Computed values

## Cs₃RbAg₂PAs (space group Pm)
HLE16 results
electron effective mass m*: 0.43 mₑ

## CrPS₃Te (space group C2/m)
DFT-LDA results
electron effective mass m*: 0.76 mₑ

## PbCrO4 (space group I41/a)
OFR2 results
electron effective mass m*: 1.06 mₑ

## tellurium trioxide (space group C2/m), atomically thin sheet, 2 layers
rVV10 results
electron effective mass m*: 0.45 mₑ

## Sn₂SiGe₃Se₁₂ (space group P1)
PBEsol+D3(BJ) results
electron effective mass m*: 0.34 mₑ

## KBiSTe (space group R3m)
r2SCAN+D3(BJ)+SOC results
electron effective mass m*: 0.21 mₑ

## Li₂GeSO₂ (space group Cc)
GGA-PBEsol results
electron effective mass m*: 0.40 mₑ

## Zr₃TiNi₄In₂Sb₂ (space group C2)
GGA-PBEsol results
remark: doubtful
electron effective mass m*: 0.52 mₑ

## MgYCuP2 (space group P3m1)
WC results
remark: doubtful: the gap is so narrow that the bands may be inverted
electron effective mass m*: 0.46 mₑ

## scandium niobate (space group Cmmm)
AM05 results
electron effective mass m*: 0.82 mₑ

## Cs₂LiSb (space group Cmcm)
GGA-PBEsol results
electron effective mass m*: 0.19 mₑ

## PbGeSn₄S₄TeSe (space group Cm)
mBJ results
electron effective mass m*: 0.57 mₑ